Calculated properties

Compound	Space group	System	Functional	Result
Te2SeO9	P-3c1	-	r2SCAN+rVV10	shear modulus 128 GPa; Young's modulus 289 GPa
Sn6ZnTi	P3m1	-	r2SCAN meta-GGA	density 5.94 g/cm³; energy above competing phases 84 meV/atom; cohesive energy 3.24 eV/atom
LaScN2	C2/m	-	r2SCAN meta-GGA	volume 15.0 Å³ per atom
Rb2CrCl5·H2O	Pnma	-	r2SCAN+U	bulk modulus 14 GPa
V13O16	C2	-	r2SCAN meta-GGA	net moment 0.00 μB per atom
SnFe2CdAg4O8	C2/m	-	r2SCAN meta-GGA	shear modulus 32 GPa; Young's modulus 89 GPa
hafnium(IV) oxide (HfO2)	Pbcn	-	r2SCAN+U	net moment 0.00 μB per atom
BaTi2O4	P2/c	-	r2SCAN+U	density 4.81 g/cm³; energy above competing phases 57 meV/atom
Fe3Mn2Ge(10-11) surface	P63/mmc	-	r2SCAN meta-GGA	work function 3.89 eV
GeSeS3	P1	-	r2SCAN+rVV10	density 3.29 g/cm³; energy above competing phases 17 meV/atom; cohesive energy 3.42 eV/atom
rubidium silicofluoride (Rb2SiF6)	Fm-3m	-	r2SCAN+rVV10	net moment 0.00 μB per atom
Mn8Ge	I4/mmm	-	r2SCAN meta-GGA	shear modulus 51 GPa; Young's modulus 126 GPa
BaTlF5	P212121	gap: HSE06, wavelength: 589, thickness: 500	r2SCAN+rVV10 with independent particles and HSE06's gap, where absorption reaches 1 per μm	photon energy at which absorption reaches 1 per μm 4.49 eV
Y3Gd2CaNaO5Br2Cl4	Cm	-	r2SCAN meta-GGA	bulk modulus 27 GPa
MnThO3	Pnma	(121) surface	r2SCAN+U	surface energy 1.03 J/m²
FeMnB	P4/mbm	-	r2SCAN meta-GGA	volume 9.6 Å³ per atom
GdCoAl2	Cmcm	-	r2SCAN meta-GGA	largest atomic moment 7.13 μB; magnetisation 1.20 T; size of the spin polarisation at Fermi level 23 %
Cu8PdNi3Mn4	P4/mmm	-	r2SCAN meta-GGA	bulk modulus 152 GPa
VFeO3	C2/m	-	r2SCAN meta-GGA	energy of formation -2.15 eV per atom
WCu3	P21	-	r2SCAN meta-GGA	energy of formation 0.07 eV per atom
SnZnCu6	P21/m	-	r2SCAN meta-GGA	volume 13.0 Å³ per atom
RbBe(BF4)F2	Pm	(100) surface, another cut	r2SCAN meta-GGA	surface energy 0.27 J/m²
In2FeSiSe6	P21212	-	r2SCAN+rVV10	density 4.91 g/cm³; energy above competing phases 25 meV/atom; cohesive energy 3.67 eV/atom
BiSrCs	Pnma	-	r2SCAN+rVV10	shear modulus 10 GPa; Young's modulus 26 GPa
VSc2ON2	Immm	-	r2SCAN meta-GGA	density 4.82 g/cm³; energy above competing phases 77 meV/atom; cohesive energy 6.48 eV/atom
ZnGaAsS	R3m	-	HSE06 hybrid DFT	calculated least direct gap 1.84 eV; density 4.66 g/cm³; energy above competing phases 39 meV/atom
SnHgAgSr2Sb	P3m1	-	r2SCAN+rVV10	net moment 0.00 μB per atom
PaRbS3	Pm-3m	-	HSEsol	energy of formation -1.73 eV per atom
V3O4	I41md	-	r2SCAN+U	density 4.77 g/cm³
Cu2Pd3Ni	P-3m1	-	DFT (PBEsol)	density 10.76 g/cm³; energy above competing phases 55 meV/atom; states at Fermi level 1.04 per eV per atom
WTi2CoN5	Cmc21	-	r2SCAN meta-GGA	volume 11.2 Å³ per atom
LaAg5In2	Pnma	-	r2SCAN meta-GGA	energy of formation -0.20 eV per atom